formula	space group	functional	result	experiment
β-beryllium	-	DFT (r2SCAN)	calculated VBM–CBM gap 0.00 eV	Be (α): band gap = 0 eV (a metal, no gap)
Si(111) terminated with 2/3 I and 1/3 OH under +1% strain	-	DFT-PBEsol	ΔE of the grafting reaction -0.605 eV per site	-
Pd2 Y1 Zr1	Pmmn, orthorhombic	DFT (r2SCAN)	ρ_calc 7.90 g/cm3; energy relative to competing phases 28 meV per atom; crystal binding energy relative to isolated atoms 5.27 eV per atom; DOS at the Fermi level 0.65 per eV per atom	-
Ge1 Se36 Sn17	P3̄m1, trigonal	r2SCAN+rVV10	calculated VBM–CBM gap 0.84 eV	-
LaTiSbO6	P312	DFT (r2SCAN)	V/N 13.6 Å³/atom	-
Al9 Co2	P2₁/c, monoclinic	DFT (r2SCAN)	net spin moment 0.00 μ_B/atom	-
MoPt2-type VPt₂	-	DFT-PBE	net spin moment 0.00 μ_B/atom	-
ZnTe, doped with 10^15 cm⁻³ Li, grown at 930 °C with anion share 1	-	r2SCAN	log₁₀(p/cm⁻³) 19.34; log10 of the number of compensating elementary charges per cm³ 14.18; μ − μ_sat -1.60 eV	-